formula, symmetry, case, theory, remark, result
TlBiF8, P1, -, DFT-HSE06, -, calculated band-gap energy 3.29 eV
"Cu2O, doped with 10^20.7 cm⁻³ Na, grown at 1100 °C with anion share 0.6 and 10^−2 bar of hydrogen, annealed at 600 °C", -, -, VASP (PBEsol), "hydrogen from H2 or its compound with the anion, whichever gives it the lower chemical potential", acceptor depth 0.145 eV
"crystal of GaSb with beryllium doping of 10^19.75 per cm³, thermally annealed at 550 °C following 700 °C growth at anion share 0.65 under hydrogen at 10^−0.5 bar", -, -, VASP (PBEsol with hybrid band edges), -, common logarithm of the number of holes per cubic centimeter 19.75; log10 of the compensating charge density in cm⁻³ 16.55; log10 of the solid solubility limit in atoms/cm³ 19.97; solute supersaturation Δμ -0.109 eV
Na3ScBr6, "P-31c, trigonal", ion: Bi3+, "r2SCAN with spin-orbit coupling, ΔSCF scaled to measurement", -, "E_abs(Bi³⁺, A band) 3.18 eV"
Mg3PCl3, Pm-3m, -, DFT-HSE06, -, calculated minimum vertical gap between the valence and conduction bands 3.34 eV
NpCu4Si2, Cmmm, -, DFT-r2SCAN, -, calculated density 8.86 g/cm3; cohesive energy per atom 4.50 eV/atom; N(EF) 0.392 per eV per atom
Sr4MgRe2O12, "R-3m, rhombohedral", -, DFT-r2SCAN, -, E_form -2.66 eV/atom
Ge(111) with an overlayer of F, -, -, DFT-PBEsol, -, surface grafting energy -0.130 eV per site